Calculated properties

Compound; Case; Theory; Mean Be–N distance (defect Be to 3 N neighbours) [Å]
GaN; Be–As defect pair (Be(Ga)–As(N)), Cs-symmetric defect, net charge 0; PBEsol at r²SCAN's lattice; 1.736